crystal, symmetry, case, functional, remark, formation enthalpy [eV atom⁻¹]
ordered Ba0.5Sr0.5HfO3, P4/mmm, -, SevenNet-l3i5 (machine-learned potential), -, -3.38
Fe3Ni12Pd, P4/mmm, -, r²SCAN, -, -0.09
Pd2Te3, R-3, -, r²SCAN, -, -0.34
BeCd3Se6Zn2, P3m1, -, PET-MAD-S 1.6 (machine-learned potential), -, -0.77
ordered Ba0.25Ca0.75S, Cmmm, -, MS-PBEl, -, -2.16
Cd7ZnS6Se2, P3m1, -, r²SCAN, -, -0.79
S2Se4Sn3, P-3m1, "P-3m1-ordered, unlike-pair fraction 33%", MACE-MPA-0+D3(BJ) (machine-learned potential), -, -0.45
C4TaV5, P4/m, -, SCAN, doubtful: it includes the strain energy of another functional's geometry, -0.31
Al2CuIr, Cmme, -, r²SCAN+rVV10, -, -0.71
Sr2AuSn, Amm2, -, r²SCAN, -, -0.72
MoTi2Se3Te3, P3m1, -, HSE, doubtful: it includes the strain energy of another functional's geometry, -0.81
TiWCo5RuAl4, Pmmm, -, GGA-PBEsol, -, -0.46
AgAl4CoPt2, Pmmm, -, HSE, doubtful: it relaxed to a cell whose proportions differ from the given one's by over 8%, -0.70
K2CuAuBr6, I4/mmm, -, r²SCAN, -, -1.11
Cu2GaMg, I-4m2, -, rVV10, doubtful: it includes the strain energy of another functional's geometry, -0.06
CsIrO4Rb2, I-4m2, -, SCAN+rVV10, doubtful: it includes the strain energy of another functional's geometry, -1.40